First-principles data

Se-substitutional O in freestanding ML 2H-WSe2
functional: HSE
remark: not checked against measurements
formation energy of the neutral defect relative to gas-phase O2 and solid Se: -1.36 eV